Calculated properties

According to HSE06, Cu3W2O8 (P-1) has a calculated band gap of 1.6 eV.

At the r2SCAN level, the (010) surface of monoclinic Zn2BPN4 (Pc) shows an ionization energy of 5.8 eV.

At the r2SCAN level, orthorhombic Zr2Si3Se (Cmcm) shows a density of 5.41 g/cm³, an energy above competing phases of 3 meV/atom, a cohesive energy of 5.58 eV/atom and a states at Fermi level of 0.18 per eV per atom.

According to r2SCAN+rVV10, cubic palladium tin telluride PdSn4Te4 (P-43m) has a net magnetic moment of 0.0 μB/atom.

According to r2SCAN, tetragonal Mg4Ag11Be intermetallic (I4/mmm) has a shear modulus of 22 GPa and a Young's modulus of 61 GPa.

At the r2SCAN level, Lu2CoRuGa2 (Pmc21) shows a formation energy of -0.5 eV/atom.

At the r2SCAN level, tetragonal Cu9Mg2GaSn4Te16 (P-4) shows a net magnetic moment of 0.0 μB/atom.

At the r2SCAN level, monoclinic Ag3SiH2I3 (P21/m) shows a net magnetic moment of 0.0 μB/atom.

According to r2SCAN, orthorhombic Cd3Sn intermetallic (Pmmn) has a formation energy of 0.1 eV/atom.

At the r2SCAN+rVV10 level, tetragonal SeO2 (selenium dioxide) (I4/m) shows a density of 1.72 g/cm³, an energy above competing phases of 82 meV/atom and a cohesive energy of 3.47 eV/atom. Experiment gives SeO2 (selenolite, P42/mbc) a density of 4.16 g/cm³ (calculated from X-ray cell).

According to r2SCAN+rVV10, tetragonal Ac10N9H (P4/m) has a density of 9.58 g/cm³, an energy above competing phases of 6 meV/atom, a cohesive energy of 5.47 eV/atom and a states at Fermi level of 0.22 per eV per atom.

At the r2SCAN level, Be5TiN4 (Pmma) shows a net magnetic moment of 0.0 μB/atom.